First-principles data

[revTPSS] Al5PAs3Sb(11-20) (R3m), 8.1 Å thick film: E_vac − E_CBM = 4.23 eV
[PBEsol] Sn2Si6C7Ge (P3m1), neutral C vacancy defect (site 7 of 7), 48-atom supercell: D(E) averaged from about 0.4 eV below to about 0.4 eV above EF = 0.190 states/eV per atom
[PBE+D3(BJ)] TaNbBr5Cl3 (P1): average electron effective mass = 1.93 m0
[r2SCAN] lonsdaleite germanium(0001), H-terminated 13.2 Å slab: surface energy γ relative to the bulk crystal and gas-phase H2 = 0.286 J/m^2
[LDA] CoNiSi4(11-20) (R-3m), 7.5 Å thick film (remark: doubtful: it includes the strain energy of another functional's geometry): γ_surf = 1.89 J/m^2
[PBEsol] TiWAl6 (P4/mmm), Sc substitutional on Ti, on 1 of 4 sublattice sites (remark: doubtful: it includes the strain energy of another functional's geometry): substitution energy = 0.27 eV
[PBE] WTiO4(010) (Cmmm), 3.5 Å thick film: D(E) averaged from about 0.2 eV below to about 0.2 eV above EF = 0.749 states/eV per atom
[PBE] RuRhAl2 (P4/mmm): softest optical mode frequency at q = 0 (negative if unstable) = 93.73 cm^-1
[PW91] B1 sodium fluoride(001), 11.7 Å thick film: γ_surf = 0.27 J/m^2
[PBE] InGaAlAs3(010) (Imm2), 4.2 Å thick film: theoretical bandgap = 1.35 eV
[optB88-vdW] W4Ge3Si5 (Amm2), As substituting for Ge (site 2 of 3), 1 in 6 (remark: doubtful: it includes the strain energy of another functional's geometry): substitution energy = 0.34 eV
[PBEsol] Ge3Si5 (R3m), neutral Ge vacancy defect (site 3 of 3), 32-atom supercell: average outward displacement of the defect's nearest neighbors = -0.200 Å, largest host-atom relaxation distance = 0.304 Å
[PET-OMat-S (machine-learned potential)] ScNbCo2Sb2 (R3m), (11-20) surface, 4.2 Å film: γ_surf = 1.48 J/m^2
[PBEsol] Be4ReGa (F-43m), neutral interstitial H, 24-atom supercell: D(E) averaged from about 0.4 eV below to about 0.4 eV above EF = 0.446 states/eV per atom
[PBEsol] K3Na3Sb2O8 (P2): average distance between K and its 2 nearest neighbours = 2.525 Å, average distance between Na and its 2 nearest neighbours = 2.382 Å
[PBE] Rb2O (rubidium oxide) (R-3m), (10-11)-oriented surface, 7.3 Å thick film: ionisation energy = 1.83 eV
[PBEsol] hcp nickel(10-10), 4.2 Å thick film: γ_surf = 2.34 J/m^2; vs experiment: Ni (Fm-3m): mean surface energy = 1.73 J/m²
[PBEsol] YIn3Al4O12 (R3) (remark: doubtful): harmonic average of the effective mass of holes over crystal directions = 2.165 m0
[TPSS] fcc niobium dihydride, neutral Nb vacancy defect, 48-atom cell, Nb-rich growth conditions (remark: doubtful: it includes the strain energy of another functional's geometry): defect formation enthalpy ΔHf = 1.55 eV
[vdW-DF-cx] MgZn2Te3 (P3m1), (11-20) surface, 4.4 Å film: E_vac − E_CBM = 2.74 eV
[PBE] GaScAlN3 (Imm2): lattice parameter along the a axis = 3.026 Å, b = 4.379 Å, cell length c = 9.035 Å, mass density = 5.096 g/cm^3, avg. NN distance rNN = 2.085 Å, average distance between Ga and its 6 nearest neighbours = 2.157 Å
[PBE] Sn3H, free-standing 2D crystal: vacuum work function = 4.66 eV
[PBEsol] bcc strontium(311), 9.4 Å thick film: avg. NN distance rNN = 3.926 Å, distance between the top and bottom atomic planes of the slab = 8.281 Å, closest atom–atom distance = 3.893 Å
[MACE-MPA-0 (machine-learned potential)] Mg5CdO6(100) (C2/m), 4.6 Å thick film: γ_surf = 2.19 J/m^2
[revPBE] MgO (magnesium oxide) (F-43m), (110)-oriented surface, 21.2 Å thick film: E_vac − E_CBM = 2.22 eV; vs experiment: MgO (Fm-3m): electron affinity = 1 eV
[LDA] In2TeSe (C2/m), free-standing 2D crystal, 2-layer slab: E_vac − E_CBM = 4.36 eV
[r2SCAN] Nb4CrN5(110) (I4/mmm), 8.6 Å thick film (remark: not the ground state): D(E) averaged from about 0.2 eV below to about 0.2 eV above EF = 0.363 states/eV per atom, spin polarization near the Fermi level = 3.70 %, largest single-site spin moment (m_max) = 2.543 μ_B
[PBE+D3(BJ)] SnS2 (Fd-3m): bulk modulus = 42 GPa; vs experiment: SnS2 (berndtite, P-3m1): bulk modulus = 29 GPa (single crystal, isothermal, linear P-V fit to 5 GPa, static compression)
[PBE] Na4Li2MnCl8 (I4/mmm): Γ-point frequency of the computational cell's topmost phonon branch = 256.4 cm^-1, largest single-site spin moment (m_max) = 4.374 μ_B
[PBEsol] Ca2MgCdN2I2 (Cmm2): energy of mixing ΔE_mix (reference states: Mg3CdN2I2 and Ca3CdN2I2, both in space group Cmm2) = 19.23 meV/atom
[r2SCAN] NaCdSb(010) (Pnma), 7.1 Å thick film: theoretical direct band gap = 0.783 eV
[r²SCAN+SOC] LaAc3, (111) surface slab, thickness t ≈ 9 Å: D(E) averaged from about 0.2 eV below to about 0.2 eV above EF = 1.820 states/eV per atom